the reaction CHCHC* + O* → CCHC* + OH* on Ru(0001) by harmonic transition-state theory on rev-vdW-DF2 (remark: this method missed its lab check on barriers) => log10 of the site-normalized forward rate constant in s⁻¹ at unit coverages, 200 °C -3.8, log10 of the site-normalized forward rate constant in s⁻¹ at unit coverages, 300 °C -0.8, log10 of the site-normalized forward rate constant in s⁻¹ at unit coverages, 400 °C 1.4, log10 k_b (s⁻¹ per site, unit coverages) at 300 °C 5.7
cleavage of SiH2N(CH3)2* into N(CH3)2* and SiH2* on PtSi(011) terminated by Si (axis convention b < a < c) by harmonic transition-state theory on RPBE//rev-vdW-DF2 => log10(k_f/s⁻¹) at 200 °C 8.1, log10(k_f/s⁻¹) at 300 °C 9.0, log10(k_f/s⁻¹) at 400 °C 9.7, log10 k_b (s⁻¹ per site, unit coverages) at 300 °C 6.4
the reaction CH3* → CH2* + H* on Al-terminated θ-CuAl2(001) by harmonic transition-state theory on rev-vdW-DF2 (remark: this method missed its lab check on barriers) => log10(k_f/s⁻¹) at 200 °C -2.2, log10(k_f/s⁻¹) at 300 °C 0.3, log10(k_f/s⁻¹) at 400 °C 2.0, log10 k_b (s⁻¹ per site, unit coverages) at 300 °C 0.2
the reaction RhF3* → RhF2* + F* on Si-terminated MnP-type RhSi(011) (axes b < a < c) by harmonic transition-state theory on r²SCAN+rVV10//rev-vdW-DF2 (remark: the same calculation in rev-vdW-DF2 missed its lab check on barriers; a reactant or product has no intact minimum; further bonds break past the saddle) => log10(k_f/s⁻¹) at 200 °C 12.1, log10(k_f/s⁻¹) at 300 °C 12.2, log10(k_f/s⁻¹) at 400 °C 12.4
the reaction Al(CH3)2* + TaF5* → Al(CH3)2F* + TaF4* on Al-terminated Al3Ta(110) by harmonic transition-state theory on RPBE//rev-vdW-DF2 => log10 of the site-normalized forward rate constant in s⁻¹ at unit coverages, 200 °C 11.0, log10 of the site-normalized forward rate constant in s⁻¹ at unit coverages, 300 °C 11.2, log10 of the site-normalized forward rate constant in s⁻¹ at unit coverages, 400 °C 11.4, log10 k_b (s⁻¹ per site, unit coverages) at 300 °C 4.1
scission of a ring bond in cyclo[CCHCHCHCH]*, yielding CHCHCHCHC*, on Rh(111) by harmonic transition-state theory on rev-vdW-DF2 (remark: this method missed its lab check on barriers) => log10(k_f/s⁻¹) at 200 °C 4.3, log10(k_f/s⁻¹) at 300 °C 5.8, log10(k_f/s⁻¹) at 400 °C 6.9, common logarithm of the rate constant of the back reaction in s⁻¹ at 300 °C 0.9
SiHCl3* dissociation to SiCl3* and H* on C54-phase TiSi2(131) with mixed Si/Ti termination (indexed with a < b < c) by harmonic transition-state theory on rev-vdW-DF2 (remark: this method missed its lab check on barriers; further bonds break past the saddle) => log10(k_f/s⁻¹) at 200 °C 12.4, log10(k_f/s⁻¹) at 300 °C 12.5, log10(k_f/s⁻¹) at 400 °C 12.6, log10 k_b (s⁻¹ per site, unit coverages) at 300 °C 0.7, log10 of the probability of reaction per surface impingement from the gas at 300 °C 0.0
the reaction Al(CH3CH(CH2)CH3)2Cl* → Al(CH3CH(CH2)CH3)Cl* + CH3CH(CH2)CH3* on Al/Ni-terminated NiAl(110) by harmonic transition-state theory on optB88-vdW//rev-vdW-DF2 (remark: the same calculation in rev-vdW-DF2 missed its lab check on barriers) => log10(k_f/s⁻¹) at 200 °C 9.3, log10(k_f/s⁻¹) at 300 °C 9.8, log10(k_f/s⁻¹) at 400 °C 10.3, log10 k_b (s⁻¹ per site, unit coverages) at 300 °C 11.1, log10 of the probability of reaction per surface impingement from the gas at 300 °C 0.0
PF2* → PF* + F* on Co(0001) by harmonic transition-state theory on rev-vdW-DF2 (remark: this method missed its lab check on barriers) => log10(k_f/s⁻¹) at 200 °C 5.3, log10(k_f/s⁻¹) at 300 °C 6.6, log10(k_f/s⁻¹) at 400 °C 7.6, log10 k_b (s⁻¹ per site, unit coverages) at 300 °C 5.7
dissociation of cyclo[CCCHCHCHCH]* into cyclo[CCCCHCHCH]* and H* on the Si-terminated (112) surface of tetragonal WSi2 by harmonic transition-state theory on r²SCAN+rVV10//rev-vdW-DF2 (remark: the same calculation in rev-vdW-DF2 missed its lab check on barriers; a much lower path may exist) => log10(k_f/s⁻¹) at 200 °C -1.8, log10(k_f/s⁻¹) at 300 °C 0.7, log10(k_f/s⁻¹) at 400 °C 2.4, log10 k_b (s⁻¹ per site, unit coverages) at 300 °C -3.2
the reaction Al(CH3CH(CH2)CH3)Cl* → AlCl* + CH3CH(CH2)CH3* on Al-terminated Al3Ti(110) by harmonic transition-state theory on optB88-vdW//rev-vdW-DF2 (remark: the same calculation in rev-vdW-DF2 missed its lab check on barriers) => log10(k_f/s⁻¹) at 200 °C 8.0, log10(k_f/s⁻¹) at 300 °C 8.8, log10(k_f/s⁻¹) at 400 °C 9.3, log10 k_b (s⁻¹ per site, unit coverages) at 300 °C 12.4
the reaction Ti(NH)Cl2* → Ti(NH)Cl* + Cl* on N/Ti-terminated TiN(100) by harmonic transition-state theory on r²SCAN+rVV10//rev-vdW-DF2 (remark: the same calculation in rev-vdW-DF2 missed its lab check on barriers) => log10(k_f/s⁻¹) at 200 °C 0.9, log10(k_f/s⁻¹) at 300 °C 3.0, log10(k_f/s⁻¹) at 400 °C 4.4, log10 k_b (s⁻¹ per site, unit coverages) at 300 °C 10.2
the reaction IrCl(CO)* → IrCl* + CO* on Ir(111) by harmonic transition-state theory on RPBE//rev-vdW-DF2 => log10(k_f/s⁻¹) at 200 °C 11.5, log10(k_f/s⁻¹) at 300 °C 11.8, log10(k_f/s⁻¹) at 400 °C 12.0, log10 k_b (s⁻¹ per site, unit coverages) at 300 °C 6.0
reaction Ni(iPr-dad)* → Ni(CH3CH(CH3)NCHCNCH(CH3)CH3)* + H* on Si-terminated NiSi2(111), iPr-dad: 1,4-diisopropyl-1,4-diazabutadiene by harmonic transition-state theory on rev-vdW-DF2 (remark: this method missed its lab check on barriers) => log10(k_f/s⁻¹) at 200 °C 3.7, log10(k_f/s⁻¹) at 300 °C 5.5, log10(k_f/s⁻¹) at 400 °C 6.7, log10 k_b (s⁻¹ per site, unit coverages) at 300 °C 7.5
surface reaction C2(ad) → 2 C(ad) on the RuAl(100) slab terminated by Al atoms by harmonic transition-state theory on r²SCAN+rVV10//rev-vdW-DF2 (remark: the same calculation in rev-vdW-DF2 missed its lab check on barriers) => log10(k_f/s⁻¹) at 200 °C -14.9, log10(k_f/s⁻¹) at 300 °C -10.1, log10(k_f/s⁻¹) at 400 °C -6.7, log10 k_b (s⁻¹ per site, unit coverages) at 300 °C 3.2
elementary step NH2* + O* → NH* + OH* on Mo(321) by harmonic transition-state theory on rev-vdW-DF2 (remark: this method missed its lab check on barriers) => log10 of the site-normalized forward rate constant in s⁻¹ at unit coverages, 200 °C 2.5, log10 of the site-normalized forward rate constant in s⁻¹ at unit coverages, 300 °C 4.3, log10 of the site-normalized forward rate constant in s⁻¹ at unit coverages, 400 °C 5.5, log10 k_b (s⁻¹ per site, unit coverages) at 300 °C 7.1
the reaction Si3H8* → SiH3SiH2* + SiH3* on Ni/Si-terminated NiSi(010) (axes b < a < c) by harmonic transition-state theory on optB88-vdW//rev-vdW-DF2 (remark: the same calculation in rev-vdW-DF2 missed its lab check on barriers; an adsorbate has partly split) => log10(k_f/s⁻¹) at 200 °C 3.1, log10(k_f/s⁻¹) at 300 °C 4.6, log10(k_f/s⁻¹) at 400 °C 5.7
surface reaction SiHN(C(CH3)(NCH(CH3)2))(CH(CH3)2)(ads) → iPr-amd(ads) + SiH(ads) on CoSi2(111) with Si termination, iPr-amd: N,N'-diisopropylacetamidinate by harmonic transition-state theory on optB88-vdW//rev-vdW-DF2 (remark: the same calculation in rev-vdW-DF2 missed its lab check on barriers) => log10(k_f/s⁻¹) at 200 °C 1.7, log10(k_f/s⁻¹) at 300 °C 3.7, log10(k_f/s⁻¹) at 400 °C 5.1, log10 k_b (s⁻¹ per site, unit coverages) at 300 °C 5.2
decomposition of adsorbed SiH2I2 to adsorbed SiH2I and adsorbed I on silicon-terminated tetragonal MoSi2(112) with 16.9 extra silicon atoms preadsorbed per square nanometer, 1.24 nm² cell by harmonic transition-state theory on r²SCAN+rVV10//rev-vdW-DF2 (remark: the same calculation in rev-vdW-DF2 missed its lab check on clean surfaces' barriers; the surface itself rearranges; the layer rearranges into a lower form than its reference; the layer has a lower arrangement that the search missed; counts from the reactant's rearranged layer) => log10(k_f/s⁻¹) at 200 °C 10.3, log10(k_f/s⁻¹) at 300 °C 10.6, log10(k_f/s⁻¹) at 400 °C 10.9, log10 k_b (s⁻¹ per site, unit coverages) at 300 °C -4.0
dissociation of adsorbed MoOBr2 into MoBr2* and O* on Si-terminated Mo3Si(110) by harmonic transition-state theory on RPBE//rev-vdW-DF2 => log10(k_f/s⁻¹) at 200 °C 7.8, log10(k_f/s⁻¹) at 300 °C 8.6, log10(k_f/s⁻¹) at 400 °C 9.2, log10 k_b (s⁻¹ per site, unit coverages) at 300 °C 8.9
Ti(CH3)Br3* decomposition to TiBr3* + CH3* on an Al-terminated γ-TiAl(110) slab by harmonic transition-state theory on r²SCAN+rVV10//rev-vdW-DF2 (remark: the same calculation in rev-vdW-DF2 missed its lab check on barriers; the slab's lower magnetic state isn't used) => log10(k_f/s⁻¹) at 200 °C 6.9, log10(k_f/s⁻¹) at 300 °C 8.1, log10(k_f/s⁻¹) at 400 °C 9.0
the reaction AlH3Cl* → AlH3* + Cl* on W(110) by harmonic transition-state theory on rev-vdW-DF2 (remark: this method missed its lab check on barriers) => log10(k_f/s⁻¹) at 200 °C 8.3, log10(k_f/s⁻¹) at 300 °C 9.1, log10(k_f/s⁻¹) at 400 °C 9.7, log10 k_b (s⁻¹ per site, unit coverages) at 300 °C 8.8
elementary step RhF2* + H* → RhF* + HF* on Al/Rh-terminated RhAl(110) by harmonic transition-state theory on r²SCAN+rVV10//rev-vdW-DF2 (remark: the same calculation in rev-vdW-DF2 missed its lab check on barriers; only an estimate, as no saddle converged; further bonds break past the saddle) => log10 of the site-normalized forward rate constant in s⁻¹ at unit coverages, 200 °C -3.2, log10 of the site-normalized forward rate constant in s⁻¹ at unit coverages, 300 °C -0.2, log10 of the site-normalized forward rate constant in s⁻¹ at unit coverages, 400 °C 2.0, log10 k_b (s⁻¹ per site, unit coverages) at 300 °C 10.6